{"formula": "Ga2O3 with an amorphous structure", "case": "O atom (bonded to 3 Ga; 2.64 Å from the defect) at an O vacancy (charge 0; the missing O was bonded to 3 Ga; nearest metals Ga at 1.6 Å, Ga at 1.6 Å, Ga at 2.7 Å, Ga at 3.1 Å and Ga at 3.6 Å)", "xc": "r²SCAN", "remark": "such values missed their lab check; a learned potential made the glass", "NQCC C_Q for ¹⁷O [MHz]": 5.83, "asymmetry parameter of the nuclear quadrupole interaction": 0.31}
{"formula": "Hf on W's site in amorphous W2C", "case": "mean over sites", "xc": "RPBE on r²SCAN geometries", "remark": "not checked against measurements; a learned potential made the glass", "ΔE_sub, reference: bulk Hf, bulk W [eV]": -1.08}
{"formula": "Rh", "sg": "Fm-3m", "case": "Sn solute atom at the (111) surface, unreconstructed, with the B step (close-packed, with a triangular microfacet), on the vicinal (332) surface with terraces 12.3 Å wide, one Sn per 8.0 Å of step", "xc": "r²SCAN+rVV10 on rescaled PBEsol geometries", "remark": "this method missed its lab check; run without spin, though the metal is nearly magnetic", "terrace-to-step segregation energy (lowest-energy site on each, positive for enrichment at steps) [eV]": 0.39, "change in step formation energy per unit length when Sn moves from a terrace site to a step site [meV/Å]": -48, "base-10 logarithm of the occupation of the most favourable step site relative to the most favourable terrace site (dilute Boltzmann approximation, 25 °C)": 6.5, "base-10 logarithm of the occupation of the most favourable step site relative to the most favourable terrace site (dilute Boltzmann approximation, 200 °C)": 4.1, "base-10 logarithm of the occupation of the most favourable step site relative to the most favourable terrace site (dilute Boltzmann approximation, 400 °C)": 2.9}
{"formula": "Al4Sb3As", "sg": "P-43m", "case": "Al-site Na, an ordered alloy, with the pure elements as reservoirs", "xc": "r²SCAN+rVV10 with HSE06 band edges", "remark": "not checked against measurements", "E_form (EF at midgap) [eV]": 1.75, "thermodynamically stable charge state at EF = E_VBM + Eg/2 [e]": -1}
{"formula": "amorphous oxide of In and Ga in the atomic ratio 1:1", "case": "In atom (neighbours O at 2.04, 2.12, 2.22 and 2.24 Å; H at 1.81 Å; nearest metal In at 3.24 Å; 1.81 Å from the defect) at interstitial H (charge -1; as H on metal; nearest metals In at 1.8 Å, In at 2.2 Å, In at 2.5 Å, Ga at 3.0 Å and Ga at 3.2 Å)", "xc": "LAK on r²SCAN geometries", "remark": "such values missed their lab check, which had only other elements; a learned potential made the glass; usually not the lowest form at this charge", "¹¹⁵In NQCC (C_Q) [MHz]": -239, "asymmetry parameter of the nuclear quadrupole interaction": 0.39}
{"formula": "lead at the Σ5 (210)[001] symmetric tilt grain boundary in bcc molybdenum", "case": "one solute atom per 0.89 nm²", "xc": "r²SCAN", "remark": "only its sign was checked against measurements", "Rice-Wang strengthening energy per solute atom (positive = strengthening, negative = embrittling), solute left at its as-cleaved site [eV]": -1.94, "Δ(2γ_int), solute left at its as-cleaved site [J/m^2]": -0.35}
{"formula": "reaction CH3OH* → CH3O* + H* on Ir(111) precovered with 1.9 hfac per nm²", "case": "1.61 nm² cell, hfac: hexafluoroacetylacetonate", "xc": "harmonic transition-state theory on optB88-vdW//rev-vdW-DF2", "remark": "the same calculation in rev-vdW-DF2 missed its lab check on clean surfaces' barriers; the barrier may be too high, as the path starts above the reactants' lowest state; any barrier to entering the layer is left out", "log₁₀ of the reaction probability per gas-surface collision at 300 °C, without blocking by the layer": -4.0}
{"formula": "AlN", "sg": "P63mc", "case": "brittle cleavage along a (10-10) sheet of Te solutes occupying N lattice sites, wurtzite structure, 1.62 Te per nm² or 1 per 4 primitive cells of the plane, neutral cell, cut between atomic planes 1.79 Å apart, with Al and N outermost on both sides, with Te in the crystal before cleaving", "xc": "r²SCAN", "q_Bader(Te) [e]": -1.54, "nearest Te–Al separation [Å]": 2.406, "Te magnetic moment [Bohr magnetons]": 0.00, "out-of-plane expansion at the sheet [Å]": 0.21}
{"formula": "amorphous oxide of In and Zn in the atomic ratio 1:2", "case": "In atom (with a share of the trapped electrons; neighbours O at 2.07, 2.08 and 2.32 Å; nearest metal In at 2.79 Å; 3.04 Å from the defect) at interstitial H (charge -1; as a hydroxyl; nearest metals Zn at 2.3 Å, Zn at 2.4 Å, In at 2.8 Å, Zn at 3.0 Å and In at 3.0 Å)", "xc": "r²SCAN", "remark": "not checked against measurements; a learned potential made the glass; it may ionize in a larger cell; metals trap two of the electrons, and in HSE06 such forms are almost never as stable as charge +1; without the cell's charged background, about 0.2 eV higher per unit of positive charge; with the core hole its sign may differ", "initial-state In 1s core-level binding energy shift relative to the In average in the defect-free film [eV]": 0.51, "defect-induced initial-state shift in the In 1s binding energy of the same atom [eV]": 0.74}
{"formula": "first transition state in the aqueous cleavage of the Si-O bond of Si(OH)3-OH by HF2⁻", "case": "2 further explicit waters, etchant at 1 mol/L, associative path; at this point: Si-F forms", "xc": "B3LYP-D4/C-PCM", "Si–O(leaving group) distance [Å]": 1.650, "magnitude of the unstable-mode frequency [1/cm]": 150, "length of the partially formed Si-F bond [Å]": 2.160, "angle θ between the incipient bond and the bond to the leaving group (LG) [°]": 82}
{"formula": "substitutional Sc_Hf in a Mo(110)/m-HfO2(010)/Mo(110) stack with 5.6 excess O atoms per nm²", "case": "3.2 Å from the electrode's outer plane at interface 1, in the monoclinic HfO2, at a site bonded to 7 O, 9.4×10¹³ per cm²", "xc": "PBEsol", "remark": "one site in one model; not checked against measurements", "defect formation energy at the electrode's EF, with hcp Sc and hcp Hf as reservoirs [eV]": -0.23}
{"formula": "bare rutile GeO2(110)", "case": "ordered monolayer of the carboxylic acid C11H5F17O2 (R-COOH → RCOO* + H*, R = 1H,1H,2H,2H-perfluorodecyl, H* on a surface anion)", "xc": "rev-vdW-DF2", "remark": "this kind of calculation missed its lab check; sensitive to the slab's thickness", "SAM packing density with the lowest energy per adsorbate (2.24 vs 2.8 vs 3.74) [molecules/nm²]": 2.24}
{"formula": "monoclinic ZrO2", "case": "Zr-site Hf neighboring O-site C, charge +3, spin 1/2, on the O site with 3 Zr at a mean 2.09 Å, about C1 symmetry, nucleus: O with 1 C at 1.39 Å and 3 Zr at 2.21 to 2.63 Å, 1.39 Å from the atom with the most spin", "xc": "r²SCAN on HSE06 geometries", "¹⁷O quadrupolar coupling constant CQ [MHz]": -7.78, "site spin magnetisation (Voronoi-cell integration) [electrons]": 0.091}
{"formula": "α-Ga2O3 (R-3c) with Hf on 6.25% of the Ga sites (2.6×10²¹ cm⁻³)", "case": "periodic array of neutral dopants, at the undoped r2SCAN lattice, no spin-orbit coupling", "xc": "LAK on r²SCAN geometries", "remark": "the same calculation in HSE06 missed its lab check", "calculated bandgap shift upon doping, measured between the host-like band edges [eV]": 0.234}
{"formula": "gaseous PtBr3", "case": "name: platinum tribromide", "xc": "binary-encounter-Bethe (BEB) theory on G0W0 levels//ωB97X-D3(BJ)", "remark": "not checked against measurements", "peak electron-impact total ionization cross section (TICS) [Å²]": 19.0, "electron impact energy at maximum σ_ion [eV]": 64}
{"formula": "a single Fe adatom on bare NiAl(110)", "xc": "transition-state theory on rev-vdW-DF2 with r²SCAN+rVV10's prefactor", "remark": "the same calculation in r2SCAN+rVV10 missed its lab check on barriers", "single-path hopping rate in the most favourable direction at 25 °C [s⁻¹]": 29000, "single-path hopping rate in the most favourable direction at 100 °C [s⁻¹]": 1.2e+06, "single-path hopping rate in the most favourable direction at 250 °C [s⁻¹]": 8.8e+07, "single-path hopping rate in the most favourable direction at 400 °C [s⁻¹]": 9.4e+08}
{"formula": "zinc-blende CdTe", "sg": "F-43m", "case": "interstitial B", "xc": "r²SCAN+rVV10 with HSE06 band edges", "remark": "a lower state may be missing", "most positive thermodynamically stable charge state [e]": 3}
{"formula": "monoclinic HfO2", "sg": "P21/c", "case": "Al on Hf's site next to Al on Hf's site, net spin 1 μB at charge +1 and 0 μB at charge 0", "xc": "HSE06", "remark": "the same atoms are lower as another defect; the host also self-traps holes; from an extrapolated curve; such barriers missed their lab check, and real ones can be far lower", "classical activation energy for hole capture at charge 0, from the CC diagram [eV]": 0.03, "Marcus activation energy for hole capture by the defect in charge state 0 [eV]": 0.04}
{"formula": "transformation of CH3COOH + Si(OH)(NHSiH3)3 into Si(OH)(NHSiH3)2(OC(O)(CH3)) + SiH3(NH2) with H2O as the solvent", "case": "undissociated molecules at 1 mol/L in pure water, no explicit solvent", "xc": "PBE0-D3(BJ)/SMD//B3LYP-D4", "remark": "checked against only a few measurements", "Gibbs free energy of reaction at 25 °C [kJ mol⁻¹]": -9.4}
{"formula": "Si–O bond cleavage in Si(OH)3-OAs(OH)2 (a cluster model of As-doped oxide) by H2PO4⁻ in aqueous solution", "case": "3 further explicit waters, etchant at 1 mol/L, associative path", "xc": "r²SCAN-D4/SMD//B3LYP-D4", "remark": "this method missed its lab check", "G(reactant complex) − G(separated reactants) at 25 °C [kJ mol⁻¹]": -4.2, "activation free energy from the separated reactants to the first transition state (Si–O bond formation) at 25 °C [kJ mol⁻¹]": 38.7, "Gibbs free energy change for forming the intermediate adduct from the separated reactants at 25 °C [kJ mol⁻¹]": 25.9, "G_rel of transition state 2 (H transfer and Si–O bond rupture, 25 °C, zero at the isolated reactants) [kJ mol⁻¹]": 43.7, "Gibbs free energy of the product complex relative to the separated reactants at 25 °C [kJ mol⁻¹]": -9.0}
{"formula": "bare a-Al2O3", "case": "C atom (in C2H6Ga; bonded to 3 H and Ga; one of 2 alike) of reacted GaMe3 (split into C2H6Ga (on O) and CH3 (on Al)), coverage 0.90 per nm²", "xc": "r²SCAN ΔSCF on r²SCAN+rVV10 geometries", "remark": "its lab check passed, but had no case like this; one small patch, and a learned potential made the glass; other products may be lower", "C 1s core-level binding energy (CLBE, from the surface's pre-adsorption vacuum level, aligned to one measured peak) [eV]": 289.21}
{"formula": "α-quartz SiO2", "case": "interstitial Cu atom neighboring Si-site Ge, charge +2, spin 1/2, about C1 symmetry", "xc": "DD-PBE0 on HSE06 geometries", "sum of Cu atomic spin populations [electrons]": 0.85, "sum of Ge atomic spin populations [electrons]": 0.00, "sum of O atomic spin populations [electrons]": 0.15, "sum of Si atomic spin populations [electrons]": 0.00}
{"formula": "a bilayer of HfSSe (Se-Hf-S from the bottom) on GaSe in AbbA BcA stacking", "case": "sites lettered from the bottom, anions in capitals, strained to a common lattice", "xc": "optB86b-vdW", "remark": "not checked against measurements; sensitive to the choice of valence shells", "interlayer distance between facing atomic planes [Å]": 3.137}
{"formula": "MgO", "case": "O-site S, charge +3, spin 1/2, about C1 symmetry, nucleus: O with 6 Mg at 2.08 to 2.17 Å, 3.35 Å from the atom with the most spin", "xc": "DD-PBE0 on HSE06 geometries", "remark": "this charge is never the stable one; the sign means little, as η is near 1", "¹⁷O quadrupolar coupling constant CQ [MHz]": 0.84}